First-principles data

Ni4Y2MgGe3 (space group P-4m2, tetragonal)
functional: r²SCAN+rVV10
density of states within about 0.2 eV of the Fermi level: 0.596 states/eV per atom

Ni6PtPd (space group P-6m2, hexagonal), treated as non-magnetic
functional: DFT-LDA
density of states within about 0.2 eV of the Fermi level: 3.010 states/eV per atom

AgPtF6 (space group R-3, rhombohedral), pressure: 4 GPa
functional: DFT-LDA
density of states within about 0.2 eV of the Fermi level: 0.827 states/eV per atom

Ni2Si (space group Fm-3m, cubic)
functional: GGA-PBEsol
density of states within about 0.2 eV of the Fermi level: 0.695 states/eV per atom
mean Fermi velocity: 4.412 10⁵ m/s